DFT results

Nb$_3$CN$_2$ in Cm was studied in BLYP, where its DOS near E$_F$ (about ±0.2 eV) equals 0.499 states/eV per atom.
Mg$_6$ZnAl in Pm$\bar{3}$ was studied in r2SCAN+D3(BJ), where its cell volume per atom equals 19.9 Å³ per atom.
Within DFT-r2SCAN, Ca$_2$LaNbO$_6$ in R3 (under biaxial strain of -1% in the (0001) plane) is found to have a lowest zone-centre optic mode frequency (negative when imaginary) of 132.0 1/cm, a mean high-frequency relative permittivity of 4.148, a directionally averaged long-wavelength refractive index of 2.037 and a birefringence n$_∥$ − n$_⊥$ relative to the optic axis of -0.041.
Within rVV10, TaNbPt$_2$S$_6$Se$_2$ in Cm (remark: without LO-TO splitting) is found to have a highest Γ-point phonon frequency of 386 1/cm.
Zn$_4$SnSb in P4/mmm was studied in DFT-PBEsol, where its incompressibility equals 59 GPa.
BaSrCa$_2$N$_8$ in P2 was studied in optB88-vdW, where its DOS near E$_F$ (about ±0.4 eV) equals 0.492 states/eV per atom.
Within MS2, WNi$_3$ in P6$_3$/mmc is found to have a DOS near E$_F$ (about ±0.2 eV) of 0.961 states/eV per atom.
Y$_3$Ag$_4$InSe$_8$ in C2/m was studied in DFT-PBEsol, where its mean distance between the Se site and its first-shell neighbors equals 2.431 angstrom.
Within PET-OMAD-S (machine-learned potential), Sn2Ge3 in Imma (remark: without LO-TO splitting) is found to have a highest Γ-point phonon frequency of 240 1/cm.
Within PBEsol+D3(BJ), Ga$_3$N$_2$As in P3m1 (under biaxial strain of -2% in the (10$\bar{1}$0) plane) is found to have a DOS near E$_F$ (about ±0.4 eV) of 0.094 states/eV per atom.
indium bismuthide (InBi) in P4/nmm was studied in HSEsol, where its DOS near E$_F$ (about ±0.4 eV) equals 0.256 states/eV per atom.
Within DFT-r2SCAN, KGeAs in R3m is found to have a m$_e$* of 0.10 m0.
Within optB88-vdW, CaInSiH in P3m1 (at the lattice parameters of CaInGeH) is found to have a lowest zone-centre optic mode frequency (negative when imaginary) of 114.3 1/cm.
Within rVV10, Ti$_2$S$_3$Se in P$\bar{3}$m1 is found to have a formation energy of -1.35 eV/atom.
HfTeH$_2$ in R3m was studied in PET-OMAD-S (machine-learned potential), where its Voigt–Reuss–Hill shear modulus equals 78.54 GPa, its modulus of elasticity (Hill average) equals 183.8 GPa, its elastic stiffness coefficient c$_{11}$ equals 210.6 GPa, its elastic stiffness coefficient c$_{12}$ equals 23.86 GPa, its elastic stiffness coefficient c$_{13}$ equals 34.72 GPa and its elastic stiffness coefficient c$_{33}$ equals 228.7 GPa.
Cd$_2$Hg$_3$S$_3$Se$_2$ in Imm2 (under biaxial strain of -2.4% in the (001) plane) was studied in HSE12s, where its calculated electronic band gap equals 0.78 eV.